Calculated properties

When a (0001) film of Pd3Ni (about 9 Å thick, with Zn for the outermost Pd) is calculated with SOGGA, the density of states N(E) averaged over approximately EF ± 0.2 eV is 0.719 states/eV per atom.

We ran SCAN+rVV10 on the CrIr2(001) surface (Cmcm) (d_slab = 10.6 Å) and found that its density of states N(E) averaged over approximately EF ± 0.2 eV is 0.997 states/eV per atom.

When Ta2WMo (P4/mmm) is calculated with LDA, the density of states N(E) averaged over approximately EF ± 0.2 eV is 0.679 states/eV per atom and the average band velocity magnitude at EF is 6.678 10⁵ m/s.

We ran HSE06 on the Sr3IrN3(0001) surface (P63/m) (d_slab = 10.5 Å) and found that its density of states N(E) averaged over approximately EF ± 0.2 eV is 0.662 states/eV per atom.

When a (100) slab of Hf4TiC5 (approximately 7 Å thick, {310} in cubic notation, with silicon replacing the outermost carbon) is calculated with HSE06, the density of states N(E) averaged over approximately EF ± 0.2 eV is 0.281 states/eV per atom.

When the (110) surface of MgTi2Nb (P4/mmm) (9.3 Å film) is calculated with r2SCAN+SOC, the density of states N(E) averaged over approximately EF ± 0.2 eV is 1.349 states/eV per atom.

When Hf5TiRh4 (P4/mmm) is calculated with HSE06, the density of states N(E) averaged over approximately EF ± 0.2 eV is 0.602 states/eV per atom.

We ran r2SCAN on the EuIr2Si2(100) surface (I4/mmm) (d_slab = 8.1 Å) and found that its density of states N(E) averaged over approximately EF ± 0.2 eV is 0.831 states/eV per atom, its spin polarisation near the Fermi level is 53.27 % and its largest on-site spin moment is 6.495 Bohr magnetons.

When the ScNiSn(10-10) surface (P-62m) (d_slab = 12.3 Å) is calculated with PBEsol, the density of states N(E) averaged over approximately EF ± 0.2 eV is 0.621 states/eV per atom.

When the Pd7In3(110) surface (C2/m) (d_slab = 7.8 Å) is calculated with HSE06, the density of states N(E) averaged over approximately EF ± 0.2 eV is 0.303 states/eV per atom.

We ran PBEsol on the Ag2CuSnTe4(100) surface (I-42m) (d_slab = 9.2 Å) and found that its density of states N(E) averaged over approximately EF ± 0.2 eV is 0.483 states/eV per atom.

When the Au2Sb(11-20) surface (P63/mmc) (d_slab = 10.4 Å) is calculated with PBEsol (remark: doubtful), the density of states N(E) averaged over approximately EF ± 0.2 eV is 0.536 states/eV per atom.

We ran r2SCAN on the Ba2VS4(001) surface (I4/mmm) (d_slab = 15.6 Å) and found that its density of states N(E) averaged over approximately EF ± 0.2 eV is 0.411 states/eV per atom, its spin polarisation near the Fermi level is 93.75 % and its largest on-site spin moment is 1.093 Bohr magnetons.

We ran PBEsol on the (110) surface of TaNbMoMn (F-43m) (4.4 Å film) (remark: doubtful) and found that its density of states N(E) averaged over approximately EF ± 0.2 eV is 1.269 states/eV per atom.

When the Nb3Ru(010) surface (Cmcm) (d_slab = 9.0 Å) is calculated with r2SCAN, the density of states N(E) averaged over approximately EF ± 0.2 eV is 1.022 states/eV per atom.

When a (110) slab of Pt3Pd2 (approximately 8 Å thick, {100} in cubic notation, with nickel replacing the outermost palladium) is calculated with r2SCAN, the density of states N(E) averaged over approximately EF ± 0.2 eV is 1.117 states/eV per atom, the spin polarisation near the Fermi level is -30.26 % and the largest on-site spin moment is 1.244 Bohr magnetons.